1. Pb31MoSe32 (I4/mmm): r²SCAN+rVV10 crystal density 8.19 g cm⁻³, decomposition energy (negative if stable) 32 meV/atom, cohesive energy 3.58 eV per atom, N(E_F) 0.10 per eV per atom
2. ordered Hg0.75Cd0.25S (I-42m, #121), (102) face: r2SCAN (remark: on (102), next to Cd and S) r2SCAN activation energy for H2 dissociation from the gas phase 0.947 eV, activation barrier E_a for H2(ads) dissociation calculated with the r2SCAN functional 1.01 eV, H2 dissociation TS energy (r2SCAN) 0.95 eV, dissociative chemisorption energy of H2 with fragments on neighbouring sites at the r²SCAN level 0.61 eV
3. Be36C36AsN71 (Fmm2, #42): HSE06 calculated SOC-corrected band gap 3.75 eV
4. Sc6O (P-31m, #162), (11-20) face: r²SCAN+rVV10 E_surf 1.45 J/m2
5. M'-YTaO4 (P2/c), Sn on Ta's site: the study of a defect (r²SCAN, against HSE06's band edges, with one trapped carrier's self-interaction removed) defect formation energy at mid-gap under the most favorable growth conditions 0.25 eV
6. Cu4Dy4K2S9 (C2/m, #12): r²SCAN+rVV10 bulk elastic modulus 65 GPa
7. Al7GaAg8S16 (I-4, #82): G0W0 with spin-orbit coupling calculated bandgap energy 3.33 eV
8. Mo8Eu4KCs3O32 (P1, #1): HSE06 crystal density 4.54 g cm⁻³, decomposition energy (negative if stable) 9 meV/atom